Computed values

1. (100) ordered Mg0.6Zn0.4O surface (C2/m, No. 12), film thickness 13.1 Å: DFT-PBE conduction band minimum below the vacuum level 3.91 eV
2. (110) chalcopyrite BeSnP2 surface, film thickness 7.6 Å: BLYP conduction band minimum below the vacuum level 4.29 eV
3. Mo1 S5 Se1 W2, substitutional Br impurity at the S site (Br_S) (site 4 of 5) in a sheet, substituted fraction x = 1/15: DFT-PBE (remark: doubtful) conduction band minimum below the vacuum level 4.36 eV
4. In6 S5 Te1, two-dimensional crystal: HSE06@PBE (remark: doubtful) conduction band minimum below the vacuum level 4.08 eV
5. wurtzite CdTe (P63mc), (10-10) surface, 12.1 Å film: BLYP conduction band minimum below the vacuum level 3.92 eV; vs observed: CdTe (zinc blende, F-43m): electron affinity 4.28 eV (300 K)
6. (11-20) Al1 In2 P3 surface (P3m1, No. 156), film thickness 4.1 Å: DFT-PBEsol conduction band minimum below the vacuum level 3.74 eV
7. S2 W1, neutral S-on-W antisite defect (S_W) in a sheet, calculated in a cell of 36 atoms: optB88-vdW conduction band minimum below the vacuum level 4.95 eV
8. Pb1 S2 Sn1, two-dimensional crystal: DFT-PBE conduction band minimum below the vacuum level 3.18 eV